[harmonic transition-state theory on RPBE//rev-vdW-DF2] reaction H2O* + O* → 2 OH* on Al-terminated θ-CuAl2(001): log10 of the forward rate coefficient in s⁻¹ per surface site at 200 °C, for unit coverages of the reactants = 11.9, log10 of the forward rate coefficient in s⁻¹ per surface site at 300 °C, for unit coverages of the reactants = 12.0, log10 of the forward rate coefficient in s⁻¹ per surface site at 400 °C, for unit coverages of the reactants = 12.1, log₁₀(k_−1/s⁻¹), reverse step, per site with θ = 1 for each reacting adsorbate, T = 300 °C = 10.7
[r2SCAN-D4/SMD//B3LYP-D4] the aqueous cleavage of the Si-O bond of Si(OH)3-OGa(OH)2(H2O) (a cluster model of a silicate of Ga) by HF2⁻, 3 further explicit waters, etchant at 1 mol/L, associative path (remark: this method missed its lab check; in ωB97M-V/SMD it lies below a neighboring minimum, so is no barrier from that side; includes the metal's uptake of water; the metal may hold too few waters; forms with a further bridge, which can be much lower, were left out): G_rel of the 1st TS (forming Si–F bond, 25 °C, zero at separated reactants) = 11.5 kJ mol⁻¹
[r2SCAN + T-matrix and Boltzmann transport] B3 AlP, C_P, charge -1, no free-carrier scattering, 1e20 defects/cm³, 300 K, relaxation-time approximation (remark: this method missed its lab check on dopants that give free carriers; the defect's scattering is probably a little low): frequency below which phonons contribute 50% of κL = 2.5 THz, mean free path below which phonons carry 50% of the heat = 350 nm
[scalar-relativistic r2SCAN] isolated H⁰–Ni⁰ atom pair, lowest electronic state found, head-on collision, by centre-of-mass energy (remark: not checked against measurements): distance of closest approach at 1000 eV = 0.1566 Å, distance of closest approach at 3000 eV = 0.0781 Å
[HSE06 hybrid DFT] an O vacancy near the interface of amorphous Al2O3 on amorphous In3GaZn2O8, 5.1 Å into the amorphous Al2O3 from interface 2, total charge 0, reaction: the O vacancy + H2 → 2 H on its cations (remark: one path at one site in one model; not checked against measurements): forward barrier height = 0.94 eV, Ea,rev = 1.62 eV, ΔE_rxn = -0.68 eV
[r2SCAN+rVV10] amorphous HfO2 surface with an OH density of 6.7 nm⁻², reaction O-H* + RuO4 → O-RuO3(OH)*, 1.19 nm² cell (remark: one patch of a glass that a learned potential made): Bader charge on the reacting H atom in the transition state = 0.62 e, Bader charge on the reacting Ru atom in the transition state = 2.44 e
[LAK on r2SCAN geometries] a-InGaZnO4 (cooling rate 3 K/ps), O atom (bonded to 1 Ga and 2 Zn; 3.97 Å from the defect) at an O vacancy holding two H (charge +2; as one H on metal and a hydroxyl; the missing O was bonded to 2 In and 1 Ga; nearest metals Ga at 1.9 Å, In at 2.0 Å, In at 2.3 Å, Ga at 3.3 Å and Zn at 3.6 Å) (remark: such values missed their lab check; a learned potential made the glass): nuclear quadrupole coupling constant C_Q of ¹⁷O = 4.33 MHz
[r2SCAN+rVV10] a free-standing (110) film of 8 cation layers cut from tetragonal (P42/nmc) ZrO2, indexed on a 3.6 × 3.6 × 5.2 Å cell, with 2 × (O replaced by 2 F) on each face per 26 Å² cell (remark: not checked against measurements; it may have no barrier to the lower form; only metastable): avg. bond length of surface F (CN = 2) = 2.12 Å, avg. Bader charge of surface F (CN = 2) = -0.75 e
[transition-state theory on ωB97M-V//PBE0-D3(BJ)] gas-phase reaction Ni(EtCp)2 + NH3 → Ni(EtCp)(NH2) + EtCpH (remark: not checked against measurements; the barrier from the reactants' complex may be much higher): log10 of the effective first-order rate constant in s⁻¹ for 100 Pa of coreactant at 200 °C = -12.1, log10 of the effective first-order rate constant in s⁻¹ for 100 Pa of coreactant at 300 °C = -9.6, log10 of the effective first-order rate constant in s⁻¹ for 100 Pa of coreactant at 400 °C = -7.8
[transition-state theory on PBE0-D3(BJ)] gas-phase reaction La(vinyl)3 → LaH(vinyl)2 + C2H2 (remark: not checked against measurements; the saddle lies below the separated products): log10[k∞(200 °C)/s⁻¹] = -6.1, log10[k∞(300 °C)/s⁻¹] = -2.1, log10[k∞(400 °C)/s⁻¹] = 0.5
[HSE06-D3(BJ) on r2SCAN+rVV10 geometries] one Xe atom on free-standing monolayer h-BN with a triangular nine-atom hole (six B and three N) whose 9 rim atoms each carry one H, in its physisorption well: theoretical zone-center energy gap in a periodic sheet of 96 atoms = 5.29 eV
[RPBE//rev-vdW-DF2] breakup of surface-bound CH3CH2CH3 into surface-bound CH3CH2CH2 and H fragments on (021)-oriented, Si-terminated C49 TiSi2 (crystal axes chosen so that a < c < b): transition-state energy relative to the gas-phase reactant = 1.90 eV